Calculated properties

With DFT (r2SCAN), we obtain for Y8Ge5Sn [I-4] a formation energy of -1.00 eV per atom.